First-principles data

| compound | system | functional | remark | result |
|---|---|---|---|---|
| second intermediate in the aqueous cleavage of the Ge-O bond of GeCl3-OGeH3 (a cluster model of GeO2) by water | 3 further explicit waters, in pure water, associative path; at this point: adduct | B3LYP-D4/C-PCM | - | r(Ge–O_leaving) 1.790 Å |
| an isolated pair of neutral H and K atoms | lowest electronic state found, relative to the separate atoms | scalar-relativistic LDA | not checked against measurements | interaction energy at a separation of 0.05 Å 3924.9 eV; interaction energy at a separation of 0.07 Å 2515.7 eV; interaction energy at a separation of 0.1 Å 1507.5 eV; interaction energy at a separation of 0.125 Å 1068.1 eV; interaction energy at a separation of 0.15 Å 796.2 eV; interaction energy at a separation of 0.2 Å 492.8 eV |
| initially bare W(110), after adsorbing 4.7 Cl per nm² | reaction HCl(g) → Cl(surface) + 1/2 H2(g), 0.85 nm² cell | r²SCAN+rVV10 | this method missed its lab check | mean energy of reaction for building up this coverage from zero -2.11 eV |
| SiH<sub>2</sub>(GeH<sub>3</sub>)-GeH<sub>3</sub> dissolved in water | before any attack on the bond shown by the dash | B3LYP-D4/C-PCM | - | r(Si–Ge_leaving) 2.390 Å |
| amorphous In-Ga-Zn oxide (In:Ga:Zn = 10:1:1) | H atom (of a hydroxyl; nearest O at 0.986 and 2.76 Å; its O has In at 2.15 Å (which has 5 O), In at 2.17 Å (6 O), In at 2.35 Å (5 O)) at interstitial H (charge -1; as a hydroxyl; nearest metals In at 2.4 Å, In at 2.5 Å, In at 2.6 Å, In at 2.7 Å and In at 2.9 Å) | LAK on r²SCAN geometries | such values missed their lab check, which had only other elements; a learned potential made the glass; the structure isn't a minimum in HSE06; it may ionize in a larger cell; metals trap two of the electrons, and in HSE06 such forms are almost never as stable as charge +1; includes a lasting rearrangement of the glass | ²H quadrupole coupling C_Q (eQV_zz/h) 0.234 MHz; asymmetry parameter η of the electric field gradient tensor 0.08 |
| amorphous InGaZnO<sub>4</sub> quenched at 3 K/ps | In atom (bonded to 5 O; 3.27 Å from the defect) at interstitial H (charge -1; as H on metal; nearest metals Zn at 1.6 Å, Zn at 1.7 Å, Ga at 2.7 Å, In at 2.9 Å and In at 3.3 Å) | DFT (r2SCAN) | such values missed their lab check, which had only other elements; a learned potential made the glass; usually not the lowest form at this charge | ¹¹⁵In C_Q -236 MHz; asymmetry parameter η of the electric field gradient tensor 0.74 |
| B-doped wurtzite AlN with B on 16.7% of cation sites | (0001) film at -1% biaxial strain, one quasi-random Al40B8N48 cell, single domain | DFT (r2SCAN) | not checked against measurements | C<sub>11</sub> 461 GPa; C<sub>12</sub> 162 GPa; C<sub>13</sub> 121 GPa; C<sub>33</sub> 406 GPa; C<sub>44</sub> 131 GPa |
| the aqueous cleavage of the Si-N bond of Si(OH)3-NH2 (a cluster model of silicon nitride) by H3PO4 | 3 further explicit waters, etchant at 1 mol/L, associative path | ωB97M-V/C-PCM//B3LYP-D4 | this method missed its lab check | ΔG<sub>RC</sub> relative to isolated reactants (T = 25 °C) -5.5 kJ mol⁻¹; G<sub>rel</sub> of the 1st TS (forming Si–O bond, 25 °C, zero at separated reactants) -0.5 kJ mol⁻¹; Gibbs energy of the addition intermediate at 25 °C measured from the isolated reactants -36.0 kJ mol⁻¹; Gibbs free energy of TS2 (Si–N bond cleavage) relative to the separated reactants at 25 °C -15.1 kJ mol⁻¹; Gibbs energy ΔG of the post-reactive complex relative to the reactants at infinite separation (25 °C) -72.8 kJ mol⁻¹ |